First-principles data

A tantalum–vacancy defect pair (Ta$_\text{Co}$–V$_\text{Co}$) in hcp Co (space group P6$_{3}$/mmc) (most stable configuration on the diffusion path) was studied in DFT (PBEsol), where its local moment on the solute equals -0.4 μB and its change in the total moment from the defect equals -6.6 μB.

Within RPBE, a ruthenium–vacancy defect pair (Ru$_\text{Ag}$–V$_\text{Ag}$) in face-centered cubic Ag (most stable configuration on the diffusion path) is found to have a local moment on the solute of 0.0 μB and a change in the total moment from the defect of 0.0 μB.

Within DFT (PBEsol), manganese at a substitutional site in fcc Cu is found to have a local moment on the solute of 3.4 μB and a change in the total moment from the defect of 3.9 μB.

Manganese at a substitutional site in body-centered cubic W was studied in RPBE (remark: a doubtful electronic state), where its local moment on the solute equals 2.5 μB and its change in the total moment from the defect equals 2.7 μB.